Calculations on MnNi₂Al₃ in #123 with PBEsol yield a formation energy of -0.53 eV/atom.

With MEAM (force field), we obtain for VPt3 in Pm-3m a bulk modulus of 284 GPa.

With PBEsol, we obtain for GaSeTe in #1 a polycrystalline transverse sound velocity of 1.872 km/s and a Debye temperature from elastic constants of 208.1 K.

With SevenNet-l3i5 (machine-learned potential), we obtain for Ca₅Pt₂Sn in #140 a bulk modulus of 40 GPa.

With PBEsol, we obtain for La₄RhZn₃ in #25 an atomic volume of 25.0 Å^3/atom.

With PBEsol, we obtain for NaPuCO5 in P63/mmc (+1.2% biaxial strain in the (11-20) plane) a magnetization M of 0.38 μB/atom.

Calculations on HfRh₄In₂Si in #123 (+1% biaxial strain in the (001) plane) with HSE06 yield an atomic volume of 15.7 Å^3/atom.

With r2SCAN, we obtain for CaTa₂O₆ in #123 (remark: doubtful) a harmonic average of the effective mass of holes over crystal directions of 1.484 m_0.

With TM, we obtain for PrAgAl₃ in #107 (remark: doubtful: the cell isn't fully relaxed) a calculated bandgap energy of 0.00 eV.

Calculations on Cu2MnHfS4 in I-42m (-1% biaxial strain in the (010) plane) with HSE06 yield a unit cell dimension a of 7.793 angstrom, a lattice constant b of 7.949 angstrom, a cell length c of 10.64 angstrom, a D_calc of 4.924 g/cm³, a mean NN distance of 2.356 angstrom and a shortest Hf–X distance (X in the first shell) of 2.399 angstrom.

With r2SCAN, we obtain for Mo₂VSi₂ in #127 (+2.4% biaxial strain in the (001) plane) a unit cell dimension a of 6.611 angstrom, a cell length c of 3.257 angstrom, a D_calc of 6.977 g/cm³, a mean NN distance of 2.514 angstrom, a shortest V–X distance (X in the first shell) of 2.579 angstrom and a first-shell V bond distance (max.) of 2.579 angstrom.

Calculations on SnHg₃Se₂Te₂ in #35 with WC (remark: doubtful: it relaxed to a cell whose proportions differ from the given one's by over 8%) yield a formation energy of -0.18 eV/atom.